Crystal & Space group & Theory & Molecular H$_2$ adsorption energy (DFT, r2SCAN) [eV] \\
\hline
La$_3$BiS$_2$ (01$\bar{1}$2) surface & P$\bar{3}$m1 & r²SCAN & -0.10 \\